Relaxed structures from a DFT study of atomic O adsorbed on Ir(211) precovered with 9.1 CO per nm²

They can include metastable forms and reference structures, such as a clean host or a free molecule. Learned potentials proposed many of the starting structures, and made any amorphous part.

A slab (C10Ir72O11), relaxed in rev-vdW-DF2 with the first 36 atoms held:
93
Lattice="10.5678 0 0 -2.1136 10.3543 0 0 0 25" pbc="T T F"
Ir 9.511 0.863 6
Ir 7.397 2.589 6
Ir 5.284 4.314 6
Ir 3.17 6.04 6
Ir 1.057 7.766 6
Ir -1.057 9.492 6
Ir 3.523 0 6.788
Ir 1.409 1.726 6.788
Ir -0.705 3.451 6.788
Ir 7.75 5.177 6.788
Ir 5.636 6.903 6.788
Ir 3.523 8.629 6.788
Ir 5.988 0.863 7.575
Ir 3.875 2.589 7.575
Ir 1.761 4.314 7.575
Ir -0.352 6.04 7.575
Ir 8.102 7.766 7.575
Ir 5.988 9.492 7.575
Ir 0 0 8.363
Ir 8.454 1.726 8.363
Ir 6.341 3.451 8.363
Ir 4.227 5.177 8.363
Ir 2.114 6.903 8.363
Ir 0 8.629 8.363
Ir 2.466 0.863 9.151
Ir 0.352 2.589 9.151
Ir 8.806 4.314 9.151
Ir 6.693 6.04 9.151
Ir 4.579 7.766 9.151
Ir 2.466 9.492 9.151
Ir 7.045 0 9.938
Ir 4.932 1.726 9.938
Ir 2.818 3.451 9.938
Ir 0.705 5.177 9.938
Ir -1.409 6.903 9.938
Ir 7.045 8.629 9.938
Ir 9.508 0.856 10.71
Ir 7.391 2.584 10.71
Ir 5.282 4.309 10.701
Ir 3.155 6.03 10.717
Ir 1.05 7.749 10.717
Ir -1.062 9.489 10.701
Ir 3.53 8.637 11.428
Ir 1.4 1.716 11.518
Ir 9.85 3.436 11.503
Ir 7.741 5.166 11.518
Ir 5.625 6.889 11.497
Ir 1.398 10.341 11.497
Ir 5.974 0.872 12.294
Ir 3.863 2.586 12.296
Ir 1.749 4.308 12.301
Ir -0.357 6.027 12.301
Ir 8.101 7.754 12.296
Ir 6 9.479 12.294
Ir 8.447 1.717 13.049
Ir 6.33 3.442 13.045
Ir 8.447 10.342 13.044
Ir 4.221 5.154 13.059
Ir -0.022 8.618 13.059
Ir 2.103 6.89 13.165
Ir 4.562 7.776 13.789
Ir 2.479 9.476 13.789
Ir 2.458 0.777 13.979
Ir 0.318 2.525 13.973
Ir 8.751 4.267 13.973
Ir 6.61 6.016 13.978
Ir 4.97 1.754 14.596
Ir 2.826 3.449 14.603
Ir 0.715 5.19 14.592
Ir 9.152 6.909 14.604
Ir 7.066 8.674 14.596
Ir 4.917 10.336 14.608
O 2.824 7.773 14.889
C 2.322 0.119 15.709
C 0.01 2.045 15.735
C 8.334 3.859 15.73
C 5.991 5.749 15.708
C 1.146 5.736 16.326
C 5.283 2.105 16.399
C 7.357 9.062 16.395
C 4.706 10.073 16.441
C 2.801 3.454 16.467
C 9.139 6.875 16.467
O -0.143 1.77 16.844
O 8.087 3.646 16.837
O 5.592 5.612 16.782
O 0.155 10.056 16.784
O 1.473 6.145 17.355
O 5.51 2.347 17.505
O 7.555 9.341 17.498
O 2.757 3.429 17.622
O 9.106 6.816 17.621
O 4.531 9.855 17.561

A slab (C10Ir72O11), relaxed in rev-vdW-DF2 with the first 36 atoms held:
93
Lattice="10.5678 0 0 -2.1136 10.3543 0 0 0 25" pbc="T T F"
Ir 9.511 0.863 6
Ir 7.397 2.589 6
Ir 5.284 4.314 6
Ir 3.17 6.04 6
Ir 1.057 7.766 6
Ir -1.057 9.492 6
Ir 3.523 0 6.788
Ir 1.409 1.726 6.788
Ir -0.705 3.451 6.788
Ir 7.75 5.177 6.788
Ir 5.636 6.903 6.788
Ir 3.523 8.629 6.788
Ir 5.988 0.863 7.575
Ir 3.875 2.589 7.575
Ir 1.761 4.314 7.575
Ir -0.352 6.04 7.575
Ir 8.102 7.766 7.575
Ir 5.988 9.492 7.575
Ir 0 0 8.363
Ir 8.454 1.726 8.363
Ir 6.341 3.451 8.363
Ir 4.227 5.177 8.363
Ir 2.114 6.903 8.363
Ir 0 8.629 8.363
Ir 2.466 0.863 9.151
Ir 0.352 2.589 9.151
Ir 8.806 4.314 9.151
Ir 6.693 6.04 9.151
Ir 4.579 7.766 9.151
Ir 2.466 9.492 9.151
Ir 7.045 0 9.938
Ir 4.932 1.726 9.938
Ir 2.818 3.451 9.938
Ir 0.705 5.177 9.938
Ir -1.409 6.903 9.938
Ir 7.045 8.629 9.938
Ir 9.513 0.865 10.7
Ir 7.391 2.592 10.698
Ir 5.276 4.305 10.708
Ir 3.162 6.03 10.707
Ir 1.05 7.756 10.708
Ir -1.052 9.486 10.698
Ir 1.398 1.708 11.513
Ir 9.848 3.438 11.513
Ir 7.743 5.167 11.508
Ir 5.624 6.888 11.502
Ir 3.511 8.614 11.502
Ir 1.401 10.346 11.507
Ir 5.987 9.489 12.234
Ir 5.984 0.86 12.273
Ir 3.879 2.573 12.31
Ir 1.751 4.301 12.313
Ir -0.368 6.042 12.309
Ir 8.1 7.76 12.273
Ir 6.34 3.446 13.048
Ir 4.218 5.163 13.042
Ir 2.102 6.891 13.042
Ir -0.004 8.626 13.048
Ir 8.424 1.708 13.052
Ir 8.443 10.321 13.052
Ir 4.521 7.693 13.942
Ir 2.441 0.831 13.965
Ir 0.317 2.545 13.954
Ir 8.782 4.284 13.965
Ir 6.664 6.026 13.957
Ir 2.459 9.46 13.957
Ir 7.1 0.016 14.582
Ir 5.008 1.762 14.599
Ir 2.861 3.495 14.605
Ir 0.742 5.231 14.605
Ir -1.389 6.985 14.599
Ir 7.051 8.685 14.583
C -0.169 1.958 15.65
C 6.248 5.456 15.673
C 4.193 7.289 15.722
C 1.995 8.95 15.68
C 2.191 0.554 15.783
C 8.572 4.006 15.788
O 6.162 9.703 15.941
C 5.559 1.785 16.384
C 3.123 3.621 16.448
C 0.828 5.524 16.445
C -1.476 7.521 16.387
O 10.093 1.591 16.698
O 5.99 5.099 16.739
O 1.705 8.633 16.75
O 3.995 7.045 16.831
O 2.07 0.435 16.924
O 8.487 3.88 16.932
O 5.895 1.847 17.489
O -1.484 7.856 17.494
O 3.281 3.716 17.588
O 0.902 5.708 17.584

A slab (C10Ir72O11), relaxed in rev-vdW-DF2 with the first 36 atoms held:
93
Lattice="10.5678 0 0 -2.1136 10.3543 0 0 0 25" pbc="T T F"
Ir 9.511 0.863 6
Ir 7.397 2.589 6
Ir 5.284 4.314 6
Ir 3.17 6.04 6
Ir 1.057 7.766 6
Ir -1.057 9.492 6
Ir 3.523 0 6.788
Ir 1.409 1.726 6.788
Ir -0.705 3.451 6.788
Ir 7.75 5.177 6.788
Ir 5.636 6.903 6.788
Ir 3.523 8.629 6.788
Ir 5.988 0.863 7.575
Ir 3.875 2.589 7.575
Ir 1.761 4.314 7.575
Ir -0.352 6.04 7.575
Ir 8.102 7.766 7.575
Ir 5.988 9.492 7.575
Ir 0 0 8.363
Ir 8.454 1.726 8.363
Ir 6.341 3.451 8.363
Ir 4.227 5.177 8.363
Ir 2.114 6.903 8.363
Ir 0 8.629 8.363
Ir 2.466 0.863 9.151
Ir 0.352 2.589 9.151
Ir 8.806 4.314 9.151
Ir 6.693 6.04 9.151
Ir 4.579 7.766 9.151
Ir 2.466 9.492 9.151
Ir 7.045 0 9.938
Ir 4.932 1.726 9.938
Ir 2.818 3.451 9.938
Ir 0.705 5.177 9.938
Ir -1.409 6.903 9.938
Ir 7.045 8.629 9.938
Ir 9.513 0.865 10.698
Ir 7.391 2.592 10.699
Ir 5.276 4.305 10.706
Ir 3.162 6.03 10.709
Ir 1.049 7.756 10.706
Ir -1.052 9.486 10.699
Ir 1.393 1.713 11.513
Ir 9.853 3.433 11.514
Ir 7.74 5.171 11.505
Ir 5.626 6.887 11.503
Ir 3.509 8.615 11.503
Ir 1.405 10.343 11.505
Ir 5.986 9.489 12.236
Ir 5.985 0.862 12.274
Ir 3.873 2.566 12.312
Ir 1.758 4.311 12.309
Ir -0.374 6.035 12.312
Ir 8.101 7.762 12.274
Ir 6.332 3.448 13.046
Ir 4.222 5.161 13.043
Ir 2.098 6.895 13.043
Ir -0.001 8.619 13.047
Ir 8.437 10.326 13.05
Ir 8.43 1.704 13.05
Ir 4.517 7.69 13.94
Ir 2.43 0.82 13.959
Ir 0.326 2.557 13.962
Ir 8.772 4.271 13.96
Ir 6.665 6.033 13.961
Ir 2.465 9.464 13.962
Ir 7.105 0.025 14.586
Ir 4.992 1.751 14.6
Ir 2.87 3.494 14.604
Ir 0.736 5.237 14.604
Ir -1.398 6.966 14.6
Ir 7.056 8.691 14.586
C 1.96 0.278 15.668
C 8.348 3.715 15.676
C 6.337 5.585 15.732
C 4.124 7.211 15.686
C 2.104 9.071 15.74
C 0.104 2.28 15.786
O 6.184 9.731 15.939
C 5.425 1.691 16.417
C 3.14 3.646 16.444
C 0.832 5.545 16.442
C 9.012 7.368 16.418
O 8.094 3.366 16.745
O -0.453 10.303 16.732
O 6.151 5.332 16.841
O 3.868 6.899 16.766
O 0.01 2.162 16.929
O 1.904 8.854 16.854
O 5.666 1.67 17.547
O 8.932 7.591 17.55
O 3.312 3.76 17.581
O 0.913 5.744 17.577

A slab (C10Ir72O11), relaxed in rev-vdW-DF2 with the first 36 atoms held:
93
Lattice="10.5678 0 0 -2.1136 10.3543 0 0 0 25" pbc="T T F"
Ir 9.511 0.863 6
Ir 7.397 2.589 6
Ir 5.284 4.314 6
Ir 3.17 6.04 6
Ir 1.057 7.766 6
Ir -1.057 9.492 6
Ir 3.523 0 6.788
Ir 1.409 1.726 6.788
Ir -0.705 3.451 6.788
Ir 7.75 5.177 6.788
Ir 5.636 6.903 6.788
Ir 3.523 8.629 6.788
Ir 5.988 0.863 7.575
Ir 3.875 2.589 7.575
Ir 1.761 4.314 7.575
Ir -0.352 6.04 7.575
Ir 8.102 7.766 7.575
Ir 5.988 9.492 7.575
Ir 0 0 8.363
Ir 8.454 1.726 8.363
Ir 6.341 3.451 8.363
Ir 4.227 5.177 8.363
Ir 2.114 6.903 8.363
Ir 0 8.629 8.363
Ir 2.466 0.863 9.151
Ir 0.352 2.589 9.151
Ir 8.806 4.314 9.151
Ir 6.693 6.04 9.151
Ir 4.579 7.766 9.151
Ir 2.466 9.492 9.151
Ir 7.045 0 9.938
Ir 4.932 1.726 9.938
Ir 2.818 3.451 9.938
Ir 0.705 5.177 9.938
Ir -1.409 6.903 9.938
Ir 7.045 8.629 9.938
Ir 9.496 0.844 10.705
Ir 7.398 2.575 10.732
Ir 5.284 4.304 10.704
Ir 3.171 6.041 10.69
Ir 1.046 7.766 10.705
Ir -1.068 9.49 10.731
Ir 1.411 1.725 11.462
Ir 9.862 3.452 11.465
Ir 7.737 5.163 11.508
Ir 5.634 6.889 11.48
Ir 3.51 8.62 11.478
Ir 1.401 10.339 11.522
Ir 5.982 0.853 12.295
Ir 3.877 2.57 12.295
Ir 1.761 4.322 12.287
Ir -0.377 6.043 12.298
Ir 8.094 7.762 12.299
Ir 5.976 9.474 12.293
Ir 4.21 5.176 13.049
Ir -0.012 8.621 13.046
Ir 8.429 1.722 13.149
Ir 6.335 3.436 13.054
Ir 2.113 6.888 13.061
Ir -2.108 10.323 13.156
Ir 0.384 2.621 13.774
Ir 4.546 7.727 13.762
Ir 2.441 0.831 13.992
Ir 8.774 4.281 13.982
Ir 6.608 5.963 13.98
Ir 2.417 9.397 13.998
O 9.797 1.202 14.62
Ir 4.949 1.735 14.605
Ir 2.832 3.486 14.578
Ir 0.7 5.17 14.59
Ir -1.369 6.97 14.605
Ir 6.963 8.535 14.616
Ir 4.893 10.31 14.58
C 8.527 3.727 15.732
C 6.138 5.499 15.706
C 2.218 8.82 15.743
C 1.941 0.554 15.754
C 7.383 0.282 16.381
C 3.071 3.841 16.394
C -1.076 7.476 16.371
C 4.99 1.765 16.467
C 0.619 5.22 16.454
C 6.822 8.352 16.466
O 8.399 3.394 16.829
O 5.863 5.227 16.794
O 2.122 8.471 16.84
O 1.639 0.418 16.859
O -0.846 7.836 17.445
O 7.663 0.544 17.47
O 3.231 4.099 17.508
O 4.997 1.766 17.623
O 0.55 5.214 17.607
O 6.713 8.189 17.604

A slab (C10Ir72O11), relaxed in rev-vdW-DF2 with the first 36 atoms held:
93
Lattice="10.5678 0 0 -2.1136 10.3543 0 0 0 25" pbc="T T F"
Ir 9.511 0.863 6
Ir 7.397 2.589 6
Ir 5.284 4.314 6
Ir 3.17 6.04 6
Ir 1.057 7.766 6
Ir -1.057 9.492 6
Ir 3.523 0 6.788
Ir 1.409 1.726 6.788
Ir -0.705 3.451 6.788
Ir 7.75 5.177 6.788
Ir 5.636 6.903 6.788
Ir 3.523 8.629 6.788
Ir 5.988 0.863 7.575
Ir 3.875 2.589 7.575
Ir 1.761 4.314 7.575
Ir -0.352 6.04 7.575
Ir 8.102 7.766 7.575
Ir 5.988 9.492 7.575
Ir 0 0 8.363
Ir 8.454 1.726 8.363
Ir 6.341 3.451 8.363
Ir 4.227 5.177 8.363
Ir 2.114 6.903 8.363
Ir 0 8.629 8.363
Ir 2.466 0.863 9.151
Ir 0.352 2.589 9.151
Ir 8.806 4.314 9.151
Ir 6.693 6.04 9.151
Ir 4.579 7.766 9.151
Ir 2.466 9.492 9.151
Ir 7.045 0 9.938
Ir 4.932 1.726 9.938
Ir 2.818 3.451 9.938
Ir 0.705 5.177 9.938
Ir -1.409 6.903 9.938
Ir 7.045 8.629 9.938
Ir 9.513 0.865 10.698
Ir 7.391 2.592 10.699
Ir 5.276 4.305 10.706
Ir 3.162 6.03 10.709
Ir 1.049 7.756 10.706
Ir -1.052 9.486 10.699
Ir 1.392 1.713 11.514
Ir 9.854 3.433 11.514
Ir 7.74 5.171 11.504
Ir 5.625 6.887 11.503
Ir 3.509 8.615 11.503
Ir 1.405 10.343 11.504
Ir 5.987 9.489 12.236
Ir 5.984 0.861 12.274
Ir 3.873 2.565 12.312
Ir 1.759 4.312 12.309
Ir -0.375 6.033 12.312
Ir 8.101 7.761 12.274
Ir 8.431 1.703 13.05
Ir 6.331 3.448 13.046
Ir 4.222 5.162 13.043
Ir 2.099 6.895 13.043
Ir -0.002 8.619 13.046
Ir 8.437 10.327 13.05
Ir 4.518 7.691 13.941
Ir 2.429 0.821 13.96
Ir 0.328 2.56 13.963
Ir 8.772 4.27 13.96
Ir 6.665 6.033 13.961
Ir 2.464 9.462 13.961
Ir 7.104 0.024 14.586
Ir 4.989 1.746 14.6
Ir 2.874 3.498 14.605
Ir 0.738 5.241 14.604
Ir -1.399 6.964 14.6
Ir 7.058 8.691 14.586
C 1.94 0.28 15.665
C 8.333 3.68 15.662
C 6.339 5.573 15.729
C 4.149 7.24 15.7
C 2.071 9.044 15.726
C 0.133 2.324 15.797
O 6.186 9.734 15.938
C 5.403 1.663 16.421
C 3.166 3.669 16.439
C 0.848 5.554 16.44
C 9.011 7.356 16.42
O 8.071 3.305 16.72
O -0.487 10.306 16.725
O 6.156 5.31 16.837
O 3.916 6.955 16.793
O 1.844 8.806 16.831
O 0.061 2.238 16.945
O 5.63 1.624 17.553
O 3.353 3.8 17.571
O 0.938 5.758 17.574
O 8.931 7.572 17.553
